Simulation summary

TASK gives vacant O site near the boundary between non-crystalline La$_2$O$_3$ and non-crystalline SiO$_2$ (interface 1, depth 0.5 Å into a-La$_2$O$_3$, CN(La) = 2, CN(Si) = 1) (remark: one site in one model; not converged with the cell's size; the same calculation in HSE06 missed its lab check) an E$_t$ − E$_v$ (+1/0), a-La$_2$O$_3$ of 2.27 eV.